Calculated properties

crystal & symmetry & theory & remark & mixing enthalpy with respect to I4/mmm Rb$_{2}$PdH$_{2}$ and I4/mmm K$_{2}$PdH$_{2}$ [meV atom⁻¹] \\
\hline
orthorhombic K$_{3}$RbPd$_{2}$H$_{4}$ & Amm2 & rev-vdW-DF2 & doubtful: it includes the strain energy of another functional's geometry & 4.496 \\